Formula & Symmetry & System & Theory & Mean density of states in a window of roughly ±0.4 eV centred on E$_{F}$ [states/eV per atom] \\
\hline
ordered W$_{0.875}$Mo$_{0.125}$ & R$\bar{3}$m, No. 166 & neutral N interstitial defect (N$_{i}$), 32-atom supercell & MS0 & 0.523 \\